r2SCAN gives Sn2Si3O10 in C2 (on the lattice of Ge2Si3O10) an electron effective mass m* of 0.87 mₑ.

PBE gives CsAlSeTe in Fmmm (+1.5% uniaxial strain along [010]) an electron effective mass m* of 0.46 mₑ.

r2SCAN gives rock-salt BrLi (1.5 GPa) an electron effective mass m* of 0.37 mₑ.

LDA gives cubic perovskite PbSnO3 in Pm-3m an electron effective mass m* of 0.22 mₑ.

PBE gives monoclinic O₄WZn (-1% strain applied along the [010] axis) (remark: doubtful: the differences between the cells may be largely numerical noise or rounding) an electron effective mass m* of 1.42 mₑ.

PBEsol gives Si2CO6 in C222 (at 7.5 GPa) an electron effective mass m* of 0.55 mₑ.

LDA gives SI2 in P42/mnm an electron effective mass m* of 0.35 mₑ.

vdW-DF-cx predicts that rhombohedral AlClInP in R3m has an electron effective mass m* of 0.37 mₑ.

PBEsol predicts that rhombohedral ordered LiTa₀.₅Nb₀.₅O₃ in R3 (+0.75% (112̄0) biaxial strain) has an electron effective mass m* of 1.10 mₑ.

AM05 predicts that tetragonal magnesium titanium oxide (MgTiO₃) in I4/mcm (remark: doubtful) has an electron effective mass m* of 0.77 mₑ.

r2SCAN gives a freestanding sheet of ordered CdS₀.₅Se₀.₅ an electron effective mass m* of 0.45 mₑ.

PBE predicts that rhombohedral ordered Ge₀.₂Si₀.₈C in R3m has an electron effective mass m* of 0.33 mₑ.